Compound  Case  Functional  Remark  ¹⁷O QCC (C_Q) [MHz]  Asymmetry parameter η of the electric field gradient tensor
amorphous InGaZnO4  O atom (bonded to 1 In, 1 Ga and 2 Zn at 1.90 to 2.21 Å), defect-free, quenched sample 7  r2SCAN meta-GGA  such values missed their lab check; a learned potential made the glass  1.75  0.42